Computed values

Compound; Space group; Method; Formation energy [eV atom⁻¹]
In2Ni3Li3; Pn-3m, #224; r2SCAN; -0.14
AlSeBr7; R3m, #160; r²SCAN+rVV10; -0.62
Pt3Ti2Hf3C; Cmcm, #63; r2SCAN; -0.98
NaLi3Rh2Bi2; P-4m2; r2SCAN; -0.30